r2SCAN ΔSCF on r2SCAN+rVV10 geometries gives a surface W atom (bonded to 10 W, and to Cl of the adsorbate; level with the adsorbate-free surface's top heavy atom; one of 6 alike) beside the adsorbed product of the step TiCl3* → TiCl2* + Cl* (earlier: TiCl4 dissociates at its bond to Cl) on bare W(110) (coverage 0.88 per nm²) (remark: its lab check passed, but had no case like this; the product may have lower forms) a W 4f7/2 BE (vs. EF, one-point calibration to experiment) of 31.22 eV, a tungsten 4f7/2 core-electron binding energy shift (ΔCEBE) from the same level in the substrate of -0.17 eV, a W 4f7/2 BE shift from the substrate line (initial-state part only) of 0.04 eV and a ΔBE_final(W 4f7/2) vs. substrate peak of -0.21 eV.